First-principles data

Q: What does r²SCAN give for Cr2ZnGe (P63/mmc)?
A: The E_form is 0.1 eV per atom.

Q: What does r²SCAN+rVV10 give for BiNb2O7 (No. 7)?
A: The E_form is -2.4 eV per atom.